Simulation summary

We ran DFT (PBEsol) on a neutral Au vacancy defect (VAu) (next to 9 Au, 1 La and 4 Zn) in LaAu₇Zn₅ (No. 5) (relative to the pure elements, supercell of 26 atoms) and found that its defect formation energy is 0.9 eV.

We ran HSE06 hybrid DFT on a neutral Ag-on-Mg antisite in MgAg3Ga3 (R-3) (28-atom cell, from the pure elements) (remark: doubtful: it includes the strain energy of another functional's geometry) and found that its defect formation energy is 0.6 eV.

We ran DFT (PBEsol) on a neutral Fr vacancy (7-fold site) in Fr2Se3 (Cc) (30-atom cell, Se-rich) and found that its defect formation energy is 0.7 eV.

When a neutral Ni vacancy defect (VNi) (next to 6 Sn and 3 Y) in YNiSn (No. 157) (relative to the pure elements, supercell of 27 atoms) is calculated with r2SCAN+rVV10, the defect formation energy is 1.4 eV.

When a neutral Mo vacancy defect (VMo) (next to 2 Cr, 8 Ir and 2 Mo) in Mo₂CrIr₅ (No. 38) (relative to the pure elements, supercell of 32 atoms) is calculated with MACE-MPA-0 (machine-learned potential), the defect formation energy is 2.5 eV.

We ran r2SCAN meta-GGA on a neutral S vacancy defect (VS) (site 4 of 4) in Mg₂Zn₃S₄Se (No. 8) (relative to the pure elements, supercell of 30 atoms) and found that its defect formation energy is 4.4 eV.

When a neutral Cd vacancy in CdZn3O4 (P21) (32-atom cell, from the pure elements) is calculated with SevenNet-0 (machine-learned potential), the defect formation energy is 3.8 eV.

We ran PET-OMat-S (machine-learned potential) on a neutral Ca vacancy defect (VCa) in CaLaRh₂ (No. 123) (relative to the pure elements, supercell of 32 atoms) and found that its defect formation energy is 2.6 eV.